First-principles data

## Th3NbInSn4 [Cmcm], element: Nb
r2SCAN, initial state alone results
average Nb 3d5/2 binding energy in the initial-state approximation: 203.44 eV
maximum Nb 3d5/2 BE difference between sites (initial-state estimate): 0.00 eV